DFT results

1. clean (2 × 1) Si(001) surface, band of the Si-Cl stretch of Cl bonded to Si (one mode per cell) at the reacting site after the step SiH3Cl(g) → SiH2Cl* + H* (at the two atoms of one dimer (bare Si and bare Si)), cell area 2.4 nm²: PBEsol (remark: the product may have lower forms) harmonic wavenumber 512 cm-1
2. zircon-type hafnium silicate, hydrogen at an interstitial site paired with hydrogen at an interstitial site, charge -2, C2 symmetry, local vibrational mode: the 2nd highest of 4, shared by the defect's H and H: HSE06 at r2SCAN's lattice harmonic wavenumber 2032 cm-1
3. H-terminated Si0.5Ge0.5(100)-(2×1) (one H per dimer atom), band of the umbrella of CH3 bonded to N (mixed with the antisymmetric deformation of CH3 bonded to N; 7 modes per cell) at the reacting site after the step Si-H* + Hf(NMe2)4 → Si-Hf(NMe2)3* + HNMe2, cell area 1.2 nm²: r2SCAN+rVV10 (remark: one random arrangement of the alloy; the product may have lower forms) harmonic wavenumber (intensity-weighted mean) 1446 cm-1, harmonic wavenumber with D in place of H 1094 cm-1
4. 4H-silicon carbide, hydrogen at an interstitial site paired with nitrogen at an interstitial site, 4H polytype, charge 0, Cs symmetry, local vibrational mode: the 2nd highest of 8, a bend or wag of H across its bond to C: PBEsol at r2SCAN's lattice harmonic wavenumber 1439 cm-1
5. monoclinic IGZO (InGaZnO4) in P2/m, monoclinic, silicon dopant on a gallium site, Ga and Zn ordered in rows, charge +1, Cs symmetry, local vibrational mode: the 2nd highest of 4: r2SCAN (remark: its lab check passed, but had no case like this) harmonic wavenumber 853 cm-1, harmonic wavenumber (³⁰Si in place of ²⁸Si at the defect's Si) 840 cm-1
6. hydroxylated (-111) face of monoclinic-phase HfO2 with singly coordinated OH at 2.3 nm⁻² and bridging OH at 2.3 nm⁻², band of the skeletal bend at S bonded to C and two Hf (mixed with the skeletal bend at Hf bonded to six O and S; skeletal bend at CH2 bonded to C and S; one mode per cell) at the reacting site after the step OH* + EtSH → SEt* + H2O, cell area 1.3 nm²: r2SCAN+rVV10 (remark: such values missed their lab check in r2SCAN+rVV10; the product may have lower forms) harmonic wavenumber 375 cm-1, harmonic wavenumber with D in place of H 345 cm-1
7. alpha-quartz silica in P3221, trigonal, fluorine dopant on an oxygen site paired with a phosphorus dopant on a silicon site, charge 0, C1 symmetry, local vibrational mode: the 2nd highest of 3, mainly a stretch of Si-F, in a phonon gap: r2SCAN (remark: its lab check passed, but had no case like this) harmonic wavenumber 943 cm-1, harmonic wavenumber (³⁰Si in place of ²⁸Si at a Si 1.57 Å from the defect's F) 930 cm-1
8. β-Si3N4(0001) functionalized with NH2 at 6.0/nm² and NH at 6.0/nm², band of the antisymmetric N-H stretch of hydrogen-bonded NH2 bonded to Si (the higher in wavenumber of 2 such; one mode per cell) at the reacting site after the step N-MoF5* + N2H4 → N-MoF4(NHNH2)* + HF (earlier: MoF6 binds at N-H and loses F as HF; one surface proton had also moved), cell area 1.5 nm²: rev-vdW-DF2 (remark: such values missed their lab check in r2SCAN+rVV10; the product may have lower forms) harmonic wavenumber 3545 cm-1